Computed values

cubic In₈SbAs₇ (space group F4̄3m) by HSE06+D3 -> calculated band gap with spin-orbit coupling 0.23 eV, density 5.79 g/cm³, energy above competing phases 14 meV/atom
In7AlAs8 (space group P3m1) by DFT-HSE06 -> calculated band gap with spin-orbit coupling 0.61 eV
triclinic PdGe₁₁O₂₄ (space group P1̄) by r2SCANh -> calculated band gap with spin-orbit coupling 3.02 eV, density 6.51 g/cm³, energy above competing phases 43 meV/atom
triclinic Cd₇InP₁₆ (space group P1) by r2SCANh -> calculated band gap with spin-orbit coupling 0.80 eV, energy above competing phases 48 meV/atom
orthorhombic Li₄TaSb₁₁O₃₂ (space group Fmmm) by DFT-HSE06 -> calculated band gap with spin-orbit coupling 2.69 eV, density 6.40 g/cm³, energy above competing phases 35 meV/atom
triclinic Na₃AgMg₄(PO₄)₄·4H₂O (space group P1) by DFT-HSE06 -> calculated band gap with spin-orbit coupling 5.02 eV, density 2.78 g/cm³, energy above competing phases 13 meV/atom
(NH4)2InCl5·H2O (space group Pnma) by DFT-HSE06 -> calculated band gap with spin-orbit coupling 4.84 eV
tetragonal Li₂Mg₃BeIn₂Te₈ (space group P4̄) by DFT-HSE06 -> calculated band gap with spin-orbit coupling 2.33 eV
CeSc3In4(BO3)8 (space group R-3) by DFT-HSE06 -> calculated band gap with spin-orbit coupling 3.35 eV, density 4.68 g/cm³, energy above competing phases 23 meV/atom
hexagonal Ca₂₆ThC₂₇Se₉ (space group P6̄m2) by B3LYP -> calculated band gap with spin-orbit coupling 1.23 eV, density 3.09 g/cm³, energy above competing phases 104 meV/atom
Ca6La5AuGa18O6S36 (space group P1) by DFT-HSE06 -> calculated band gap with spin-orbit coupling 1.88 eV, density 3.80 g/cm³, energy above competing phases 24 meV/atom
cubic Ca₇PbO₈ (space group Fm3̄m) by DFT-HSE06 -> calculated band gap with spin-orbit coupling 3.70 eV
tetragonal Mg₁₁Hg₄SnTe₁₆ (space group P4̄m2) by HSEsol -> calculated band gap with spin-orbit coupling 0.48 eV, density 4.94 g/cm³, energy above competing phases 43 meV/atom
triclinic Ag₁₆Hg₇PdGe₈S₃₂ (space group P1) by r2SCANh -> calculated band gap with spin-orbit coupling 1.09 eV, energy above competing phases 17 meV/atom
monoclinic Mg₅InRhSn₁₁O₃₀ (space group Cm) by DFT-HSE06 -> calculated band gap with spin-orbit coupling 2.04 eV, density 5.66 g/cm³, energy above competing phases 63 meV/atom
tetragonal Na₂InGaGe₄N₈ (space group P4̄) by DFT-HSE06 -> calculated band gap with spin-orbit coupling 2.76 eV